Computed values

formula & space group & system & method & valence band maximum below the vacuum level [eV] & measured \\
\hline
2H-SnS2 & P-3m1 & atomically thin sheet, 2-layer stack & HSE06@PBE & 7.28 & SnS2 (P-3m1): ionisation energy = 6.44 eV (single crystal, 300 K, slight surface contamination, possible band bending, XPS) \\